Calculated properties

compound, symmetry, theory, remark, result
monoclinic (H₃O)K(HSO₄)₂, "P2₁/c, monoclinic", r²SCAN, -, 2p-projected electron count per O site in the occupied bands 4.9; centre of gravity of the occupied O 2p states with respect to the top of the valence band -3.07 eV
tetragonal BaAg₂Sn₂, "I4/mmm, tetragonal", r²SCAN, -, wavelength of the reflectance dip 430 nm; dip reflectance 37 %
orthorhombic LiSrSb, "Pnma, orthorhombic", r²SCAN+rVV10, -, rigidity modulus 29.3 GPa; Young's modulus E 69.7 GPa; Poisson's ratio (μ) 0.19; density 4.41 g/cm3; incompressibility K 36.8 GPa; Ranganathan–Ostoja-Starzewski anisotropy index 0.28
rhombohedral CrMoF₆, "R3̄, rhombohedral", r²SCAN+U, -, electron DOS mass mde 6.1 m_0; effective DOS Nc (T = 300 K) 3.8e+20 per cm³; energy of the next same-spin conduction band above the lowest conduction band 0.00 eV; opposite-spin CB edge relative to the overall CB minimum 0.74 eV; effective mass of a hole (m*h) 13 m_0; hole DOS effective mass 14 m_0
CaCu3P2, C2/m, r²SCAN, "metallic, and in good metals electrons carry most of the heat", B/G ratio 1.92; vl 5.62 km/s; shear wave velocity 3.12 km/s; mean sound speed 3.47 km/s; Debye temp. 419 K; minimal lattice thermal conductivity (k_min) 1.1 W m⁻¹ K⁻¹
HfCrSi2, Pbam, r²SCAN, -, magnetisation μ0M 0.039 T; spin polarization at EF 4 %
hexagonal MnNb₄S₈, "P6₃/mmc, hexagonal", r²SCAN, -, bare conduction-electron plasma energy Ep 1.90 eV; smallest principal value of unscreened ħω_p 1.21 eV; lowest bulk plasmon energy 21.29 eV; fraction of incident sunlight absorbed by an opaque specimen 68 %; visible light transmittance of a 10 nm film 45 %; width of the hyperbolic region 0.00 eV
orthorhombic Y₃InTe₆, "Cmc2₁, orthorhombic", r²SCAN+rVV10, -, splitting of the top two valence bands 0.21 eV
rhombohedral La₂SbP, "R3̄m, rhombohedral", r²SCAN+rVV10, -, nearest-neighbour La–P distance 3.06 angstrom; nearest-neighbour La–Sb distance 3.23 angstrom
tetragonal CuMg₂AlSe₄, "I4̄2m, tetragonal", r²SCAN+SOC, -, VB spin splitting 9 meV; k-linear spin-splitting coefficient of the valence band 0.13 eV Å; spin-splitting energy ΔE (CB) 0.00 meV
La12Al5Sn, Immm, r²SCAN, -, 5d-projected electron count per La site in the occupied bands 2.1; barycentre of the filled part of the La 5d band referenced to the Fermi energy -1.14 eV; 4f-projected electron count per La site in the occupied bands 0.1; barycentre of the filled part of the La 4f band referenced to the Fermi energy -0.77 eV; 3p-projected electron count per Al site in the occupied bands 2.1; barycentre of the filled part of the Al 3p band referenced to the Fermi energy -1.24 eV
monoclinic Zr₂OS₃, "C2/m, monoclinic", r²SCAN shifted to the HSE06 gap, -, "589 nm refractive index along an indicatrix axis inclined at 26° to a 2.89; refractive index n along [010] at λ = 589 nm 3.16; n (λ = 589 nm, E at 53° to c) 3.31"